Simulation summary

β-Si3N4(0001) surface with 6.0 NH2 and 6.0 NH groups per nm², C atom (in a molecule with no bond to the surface; bonded to 3 H and N; one of 8 alike) of intact adsorbed Zr(NMe2)4, areal coverage of 0.67 per square nanometer / r²SCAN on r²SCAN+rVV10 geometries / net Bader charge of the carbon atom in the ground state 0.40 e / Q_Bader of C (final state, incl. core-hole charge) -0.75 e / core-hole-induced increase in the adsorbate's Bader electron count (overestimates CT) 0.06 / initial-state C 1s CLS range over like atoms (max − min) 0.50 eV
hydroxylated hexagonal La2O3(0001), with 10.0 OH per nm², C atom (in C6H17N2OZr; bonded to 2 H, N and C; one of 2 alike) of the adsorbed product of the step O-Zr(NEtMe)3* + H2O → O-Zr(NEtMe)2(OH)* + HNEtMe (earlier: Zr(NEtMe)4 binds at O-H and loses NEtMe as HNEtMe), coverage 0.83 per nm² / r²SCAN on r²SCAN+rVV10 geometries (remark: one of several forms of this termination; the surface is metastable, as it has a lower form; the product may have lower forms; a little less sure, as it converged slowly) / Q_Bader of C (final state, incl. core-hole charge) -0.71 e / core-hole-induced increase in the adsorbate's Bader electron count (overestimates CT) 0.13
Ir(111) with one fcc-bound O atom per four top-layer Ir atoms (2×2 periodicity), C atom (bonded to 2 H and 2 C; one of 2 alike) of intact adsorbed (1,3-cyclohexadiene)(methylcyclopentadienyl)iridium, areal coverage of 0.98 per square nanometer / r²SCAN on r²SCAN+rVV10 geometries (remark: partly dissociated, with a bond stretched by over 18%; a bond of the surface opens) / net Bader charge of the carbon atom in the ground state 0.07 e / core-hole-induced increase in the adsorbate's Bader electron count (overestimates CT) 0.78
bare a-HfO2, C atom (in C2H5S; bonded to 2 H, C and S) of reacted EtSH (split into C2H5S (on Hf) and H (on O)), areal coverage of 0.84 per square nanometer / r²SCAN on r²SCAN+rVV10 geometries (remark: one small patch, and a learned potential made the glass; other products may be lower) / net Bader charge of the carbon atom in the ground state -0.04 e / Q_Bader of C (final state, incl. core-hole charge) -1.10 e / core-hole-induced increase in the adsorbate's Bader electron count (overestimates CT) 0.21
Ru(0001) surface with a 1/4 ML p(2×2) oxygen adlayer in hcp hollow sites, C atom (bonded to 2 H, N and C; C-N 1.46 Å, C-C 1.53 Å; one of 5 alike) of intact adsorbed Hf(NEt2)4, areal coverage of 0.57 per square nanometer / r²SCAN on r²SCAN+rVV10 geometries / net Bader charge of the carbon atom in the ground state 0.40 e / initial-state C 1s CLS range over like atoms (max − min) 0.31 eV
clean anatase TiO2(101), C atom (bonded to 3 H and O) of intact adsorbed SiMe3(OMe), areal coverage of 0.86 per square nanometer / r²SCAN on r²SCAN+rVV10 geometries / net Bader charge of the carbon atom in the ground state 0.41 e / Q_Bader of C (final state, incl. core-hole charge) -0.64 e / core-hole-induced increase in the adsorbate's Bader electron count (overestimates CT) 0.10
uncovered (100) face of Si0.5Ge0.5, reconstructed into asymmetric dimers with primitive (2×2) periodicity, C atom (in C4H10AlO; bonded to 3 H and C; one of 2 alike) of reacted AlMe2(OiPr) (split into C4H10AlO (on Ge and Si) and CH3 (on Si)), areal coverage of 0.82 per square nanometer / r²SCAN on r²SCAN+rVV10 geometries (remark: one random arrangement of the alloy; other products may be lower) / net Bader charge of the carbon atom in the ground state -0.01 e / Q_Bader of C (final state, incl. core-hole charge) -1.13 e / core-hole-induced increase in the adsorbate's Bader electron count (overestimates CT) 0.18 / initial-state C 1s CLS range over like atoms (max − min) 0.31 eV
pristine Ni(111), C atom (in C6H5CoO; bonded to H, 2 C and Co; one of 5 alike) of the adsorbed product of the step CoCp(CO)2 → Co(C5H5)(CO)* + CO*, areal coverage of 1.20 per square nanometer / r²SCAN on r²SCAN+rVV10 geometries (remark: the product may have lower forms) / net Bader charge of the carbon atom in the ground state -0.08 e / Q_Bader of C (final state, incl. core-hole charge) -1.25 e / core-hole-induced increase in the adsorbate's Bader electron count (overestimates CT) 0.77 / initial-state C 1s CLS range over like atoms (max − min) 0.15 eV
pristine Rh(111), C atom (bonded to 3 H and Si) of intact adsorbed SiMeCl3, areal coverage of 1.01 per square nanometer / r²SCAN on r²SCAN+rVV10 geometries (remark: at best metastable, as a reacted form is lower) / net Bader charge of the carbon atom in the ground state -0.79 e / Q_Bader of C (final state, incl. core-hole charge) -1.48 e / core-hole-induced increase in the adsorbate's Bader electron count (overestimates CT) 0.39
Al2O3(0001) (α phase, hydroxylated, terminal OH: 5.1 nm⁻², bridging OH: 5.1 nm⁻²), C atom (bonded to 3 H and C) of intact adsorbed acetic acid, areal coverage of 0.73 per square nanometer / r²SCAN on r²SCAN+rVV10 geometries (remark: a bond of the surface opens) / net Bader charge of the carbon atom in the ground state 0.02 e / Q_Bader of C (final state, incl. core-hole charge) -1.12 e / core-hole-induced increase in the adsorbate's Bader electron count (overestimates CT) 0.11
bare 4H-SiC(11-20), surface C atom (bonded to 3 Si, and to C of the adsorbate; level with the adsorbate-free surface's top heavy atom) beside intact adsorbed pyridine, coverage 0.93 per nm² / r²SCAN on r²SCAN+rVV10 geometries / net Bader charge of the carbon atom in the ground state -2.08 e / Q_Bader of C (final state, incl. core-hole charge) -1.99 e
MoP [P-6m2], C trapped at a vacancy of Mo, C next to 3 P and 1 Mo / DFT-r2SCAN / Bader charge on C -1.96 e / volume of the C atom's Bader basin 12.0 Å3
bare GaN(10-10), C atom (bonded to 2 F and C, and to N of the surface; one of 2 alike) of intact adsorbed hexafluorobutadiene, coverage 1.01 per nm² / r²SCAN on r²SCAN+rVV10 geometries / net Bader charge of the carbon atom in the ground state 1.50 e / Q_Bader of C (final state, incl. core-hole charge) 0.48 e / core-hole-induced increase in the adsorbate's Bader electron count (overestimates CT) 0.86
Ge(100)-p(2×2) (clean, buckled dimers), C atom (in C8H13Pt; bonded to 3 H and C) of reacted Pt(MeCp)Me3 (split into C8H13Pt (on Ge) and CH3 (on Ge)), areal coverage of 0.78 per square nanometer / r²SCAN on r²SCAN+rVV10 geometries (remark: other products may be lower) / net Bader charge of the carbon atom in the ground state 0.03 e / Q_Bader of C (final state, incl. core-hole charge) -1.12 e / core-hole-induced increase in the adsorbate's Bader electron count (overestimates CT) 0.28
bare Pd(111), C atom (bonded to 3 H and Si; one of 2 alike) of intact adsorbed SiMe2(NMe2)2, coverage 0.95 per nm² / r²SCAN on r²SCAN+rVV10 geometries / net Bader charge of the carbon atom in the ground state -0.81 e / Q_Bader of C (final state, incl. core-hole charge) -1.45 e / core-hole-induced increase in the adsorbate's Bader electron count (overestimates CT) 0.45 / initial-state C 1s CLS range over like atoms (max − min) 0.17 eV
AlN (0001) face with adsorbed fluorine (F/top-layer Al atomic ratio = 0.75), C atom (bonded to 2 H, C and Zn, and to Al of the surface; C-C 1.55 Å, C-Zn 1.98 Å, C-surface Al 2.27 Å) of intact adsorbed ZnEt2, areal coverage of 1.00 per square nanometer / r²SCAN on r²SCAN+rVV10 geometries (remark: the slab has an unscreened polarization field; at best metastable, as a reacted form is lower; a bond of the surface opens) / net Bader charge of the carbon atom in the ground state -0.70 e / Q_Bader of C (final state, incl. core-hole charge) -1.34 e / core-hole-induced increase in the adsorbate's Bader electron count (overestimates CT) 0.21
pristine Mo(110), C atom (in C4H11NSi; bonded to 2 H and C, and to 3 Mo of the surface) of reacted SiH3(NEt2) (split into C4H11NSi (on Mo) and 2 × H (on Mo)), areal coverage of 0.89 per square nanometer / r²SCAN on r²SCAN+rVV10 geometries (remark: other products may be lower) / net Bader charge of the carbon atom in the ground state -0.50 e / Q_Bader of C (final state, incl. core-hole charge) -1.21 e / core-hole-induced increase in the adsorbate's Bader electron count (overestimates CT) 0.67
α-cristobalite SiO2(101) with 4.9 Q³ silanols/nm², C atom (in a molecule with no bond to the surface; bonded to 2 H, O and C; one of 2 alike) of intact adsorbed ethylene glycol, areal coverage of 0.61 per square nanometer / r²SCAN on r²SCAN+rVV10 geometries / net Bader charge of the carbon atom in the ground state 0.52 e / Q_Bader of C (final state, incl. core-hole charge) -0.57 e / core-hole-induced increase in the adsorbate's Bader electron count (overestimates CT) 0.09 / initial-state C 1s CLS range over like atoms (max − min) 0.14 eV
pristine Co(0001), C atom (in C2H5Zn; bonded to 2 H, C and Zn) of the adsorbed product of the step ZnEt2 → ZnEt* + Et*, areal coverage of 1.19 per square nanometer / r²SCAN on r²SCAN+rVV10 geometries (remark: the product may have lower forms; the hole is probably overscreened in this small cell) / Q_Bader of C (final state, incl. core-hole charge) -1.10 e / core-hole-induced increase in the adsorbate's Bader electron count (overestimates CT) 0.73
PtAl2 [Fm-3m, cubic], carbon interstitial, most stable site, C replaces Pt and kicks it off its lattice site, C bonded to 5 Al, displaced Pt off-lattice / DFT-r2SCAN / Bader charge on C -2.86 e / volume of the C atom's Bader basin 21.9 Å3
pristine Ta(110), C atom (in CH3; bonded to 3 H, and to 3 Ta of the surface) of the adsorbed product of the step GaMe3 → GaMe2* + Me*, areal coverage of 0.81 per square nanometer / r²SCAN on r²SCAN+rVV10 geometries (remark: the product may have lower forms) / net Bader charge of the carbon atom in the ground state -0.67 e / Q_Bader of C (final state, incl. core-hole charge) -1.35 e / core-hole-induced increase in the adsorbate's Bader electron count (overestimates CT) 0.58
Mo3Al [Pm-3n, cubic], C at a vacancy trap on the Al sublattice, C coordinated by 6 Mo / DFT-r2SCAN / Bader charge on C -1.21 e / volume of the C atom's Bader basin 11.8 Å3
pristine W(110), C atom (bonded to 3 F and C) of intact adsorbed CF3COOH, areal coverage of 0.88 per square nanometer / r²SCAN on r²SCAN+rVV10 geometries / net Bader charge of the carbon atom in the ground state 1.86 e / Q_Bader of C (final state, incl. core-hole charge) 0.85 e / core-hole-induced increase in the adsorbate's Bader electron count (overestimates CT) 0.50
bare, unpassivated NiSi(010) (space group No. 62, Pnma setting, b shortest), C atom (bonded to 3 H and N; one of 4 alike) of intact adsorbed Zr(NEtMe)4, areal coverage of 0.44 per square nanometer / r²SCAN on r²SCAN+rVV10 geometries (remark: the thin slab distorts; the surface is metastable, as it has a lower form; partly dissociated, with a bond stretched by over 18%) / net Bader charge of the carbon atom in the ground state 0.27 e / Q_Bader of C (final state, incl. core-hole charge) -0.81 e / core-hole-induced increase in the adsorbate's Bader electron count (overestimates CT) 0.43 / initial-state C 1s CLS range over like atoms (max − min) 0.38 eV
hydroxylated cubic bixbyite In2O3(111) (3.4 bridging OH/nm²), C atom (in C12H33HfN4; bonded to 3 H and N; C-N 1.46 Å; one of 3 alike) of reacted Hf(NEtMe)4 (turned into C12H33HfN4 (with H from the slab, on O)), areal coverage of 0.56 per square nanometer / r²SCAN on r²SCAN+rVV10 geometries (remark: other products may be lower) / net Bader charge of the carbon atom in the ground state 0.30 e / Q_Bader of C (final state, incl. core-hole charge) -0.78 e / core-hole-induced increase in the adsorbate's Bader electron count (overestimates CT) 0.13 / initial-state C 1s CLS range over like atoms (max − min) 0.10 eV
am-Ta2O5 with a surface OH concentration of 4.7 per nm², C atom (in C3H8AlO2; bonded to H, O and 2 C) of the adsorbed product of the step O-AlMe(OiPr)* + H2O → O-Al(OH)(OiPr)* + CH4 (earlier: AlMe2(OiPr) monomer binds at O-H and loses Me as CH4), areal coverage of 0.79 per square nanometer / r²SCAN on r²SCAN+rVV10 geometries (remark: one small patch, and a learned potential made the glass; the surface is metastable, as it has a lower form; the product may have lower forms) / net Bader charge of the carbon atom in the ground state 0.57 e / Q_Bader of C (final state, incl. core-hole charge) -0.56 e / core-hole-induced increase in the adsorbate's Bader electron count (overestimates CT) 0.08
hydroxyl-terminated beta-Ga2O3 (010) surface carrying 5.8 OH/nm² at terminal sites and 5.8 OH/nm² at bridging sites, C atom (in C3H9Si; bonded to 3 H and Si; one of 3 alike) of reacted SiMe3Cl (split into C3H9Si (on O) and Cl (on Ga)), areal coverage of 0.73 per square nanometer / r²SCAN on r²SCAN+rVV10 geometries (remark: other products may be lower) / net Bader charge of the carbon atom in the ground state -0.75 e / Q_Bader of C (final state, incl. core-hole charge) -1.41 e / core-hole-induced increase in the adsorbate's Bader electron count (overestimates CT) 0.09 / initial-state C 1s CLS range over like atoms (max − min) 0.19 eV
hydroxylated monoclinic ZrO2 (-111) facet with 4.5 μ-OH groups per nm², C atom (bonded to 3 H and C; one of 3 alike) of intact adsorbed dicobalt hexacarbonyl tert-butylacetylene, areal coverage of 0.75 per square nanometer / r²SCAN on r²SCAN+rVV10 geometries (remark: at best metastable, as a reacted form is lower) / net Bader charge of the carbon atom in the ground state -0.02 e / initial-state C 1s CLS range over like atoms (max − min) 0.11 eV
h-BN [P63/mmc, hexagonal], carbon dopant on a boron site adjacent to a carbon dopant on a nitrogen site, at the measured lattice, charge 0, atom: C with 1 C at 1.37 Å and 2 N at 1.41 Å, part of the defect / DFT-r2SCAN / net Bader charge on C in the ground state 0.69 e
clean TiN(100) slab, C atom (bonded to H and C, and to Ti of the surface; one of 2 alike) of intact adsorbed C2H2, areal coverage of 0.86 per square nanometer / r²SCAN on r²SCAN+rVV10 geometries / net Bader charge of the carbon atom in the ground state -0.51 e / Q_Bader of C (final state, incl. core-hole charge) -1.30 e / core-hole-induced increase in the adsorbate's Bader electron count (overestimates CT) 0.78
Ta2N [P-31m, trigonal], carbon diffusing interstitially, C substituting for N and displacing it when at rest, top saddle along the 3D diffusion path, C bonded to 4 Ta, host N shifted off ideal lattice positions / DFT-r2SCAN / Bader charge on C -1.63 e / volume of the C atom's Bader basin 11.1 Å3
hydroxylated wz-ZnO(0001) (5.6 μ-OH nm⁻²), C atom (in C3H10NOSn; bonded to 3 H and N; one of 2 alike) of the adsorbed product of the step O-SnMe(NMe2)2* + H2O → O-SnMe(NMe2)(OH)* + HNMe2 (earlier: SnMe(NMe2)3 binds at O-H and loses NMe2 as HNMe2), areal coverage of 0.92 per square nanometer / r²SCAN on r²SCAN+rVV10 geometries (remark: the slab has an unscreened polarization field; the product may have lower forms) / net Bader charge of the carbon atom in the ground state 0.31 e / Q_Bader of C (final state, incl. core-hole charge) -0.79 e / core-hole-induced increase in the adsorbate's Bader electron count (overestimates CT) 0.18